Computed values

crystal  system  method  remark  result
reactant complex of the gas-phase oxidative addition Ru(dmbd)(CO)2 + SiH2Cl2 → RuH(SiHCl2)(dmbd)(CO)2  singlet; dmbd: 2,3-dimethylbutadiene  r2SCAN-D4//ωB97X-D3(BJ)  not checked against measurements  enthalpy relative to the separated reactants at 298 K -54.2 kJ/mol
the gas-phase dissociative electron attachment e⁻ + FSO3H → SO2F⁻ + OH  parent molecule: fluorosulfonic acid  CCSD(T)//ωB97X-D3(BJ)  not checked against measurements  thermochemical reaction threshold ΔE(0 K) 0.06 eV